First-principles data

Compound; Symmetry; System; Method; Remark; Result; expt.
trigonal ZnSnSSe; P3m1; -; PBEsol; -; ΘD (elastic) 198.8 K; -
tetragonal Cr4MnB2As; I4/mcm; -; PBE; -; calculated lowest unoccupied minus highest occupied band energy on the Brillouin-zone sampling grid (can exceed the band gap, 0 if smaller than 0.1 eV) 0.00 eV; -
L12 PdPt3; -; -; RPBE; -; volume 15.8 Å³/atom; -
tetragonal Zn5Se2Te3; I-4m2; -3% uniaxial strain along [001]; PBE; -; calculated energy band gap 0.93 eV; -
ZrTiO4; I-4m2; +1.5% uniaxial strain along [001]; PBE; -; volume 13.2 Å³/atom; -
monoclinic WCr3O12; Pm; -; r²SCAN+rVV10; -; calculated energy band gap 1.25 eV; -
tetragonal NbRh; P4/mmm; -; MACE-MPA-0 (machine-learned potential); -; "GH 73.96 GPa; E_Hill 198.9 GPa; elastic tensor component C11 343.9 GPa; elastic tensor component C12 133.0 GPa; elastic tensor component C13 148.4 GPa; elastic tensor component C33 371.4 GPa"; -
L12 NiPt3; Pm-3m; -; PBEsol; doubtful; magnetic moment 0.31 μB per atom; -
cubic TcO2 (technetium dioxide); Fm-3m; -; PBE; -; calculated energy band gap 0.00 eV; -
Co2ZrSi6; P-3m1; +2% biaxial strain in the (11-20) plane; PBE; -; "density of states N(E) averaged over approximately EF ± 0.2 eV 0.305 states/eV per atom; elastic strain energy 9.328 meV per atom; half-trace of the in-plane stress tensor (compression negative) 4.909 GPa"; -
WVS4; -; 2D form, +1.6% biaxial strain in its plane; r²SCAN; without LO-TO splitting; highest optical phonon frequency at Γ 408 cm⁻¹; -
tetragonal LaRu2Cd2B; P4/mmm; +4.5% biaxial strain in the (001) plane; r²SCAN; -; volume 19.3 Å³/atom; -
cubic CdS (cadmium sulfide); Fm-3m; on the lattice of CaS; PBE0; -; calculated energy band gap 1.53 eV; unstrained CdS (P63mc): band gap = 2.4 eV (295 K)
rhombohedral CoCu; R-3m; -; MEAM (force field); -; volume 11.6 Å³/atom; -
rhombohedral MgZnO2; R3m; -; PBE; -; "elastic tensor component C33 215.7 GPa; elastic tensor component C44 41.34 GPa"; -
HfZrSn2O8; P-4m2; -; MACE-MPA-0 (machine-learned potential); -; "elastic tensor component C44 15.96 GPa; ν_VRH 0.403; speed of sound (longitudinal, polycrystalline) 5.668 km s⁻¹; transverse acoustic velocity vT in polycrystalline form 2.287 km s⁻¹; ΘD (elastic) 316.6 K"; -